DFT results

Compound & Case & Theory & Remark & Oxygen-17 quadrupolar coupling C_Q [MHz] \\
\hline
melt-quenched amorphous InGaZnO$_{4}$ (quench rate 3 K/ps) & O atom (bonded to 2 Ga and 2 Zn; 3.50 Å from the defect) at interstitial H (charge -1; as H on metal; nearest metals Zn at 1.6 Å, Zn at 1.8 Å, Ga at 3.0 Å, Zn at 3.4 Å and Zn at 3.4 Å) & LAK on r²SCAN geometries & such values missed their lab check; a learned potential made the glass; usually not the lowest form at this charge; includes a lasting rearrangement of the glass; the sign means little, as η is near 1 & 3.03 \\